DFT results

According to PBE, ZrTi₂W₂ [I4/mmm] has an E_form of 0.01 eV per atom.

According to r2SCAN, Ta4CoNi [I422] has an E_form of -0.22 eV per atom.